Na2MnSnSe4 (No. 82), neutral V_{Sn}, 32-site supercell, all Δμ = 0 relative to the elemental phases | HSE06 (remark: doubtful: it includes the strain energy of another functional's geometry) | E_form 5.7 eV
Sc2Se3(010) (No. 11), film thickness 13.3 Å | r²SCAN | surface energy per unit area 0.7 J m⁻²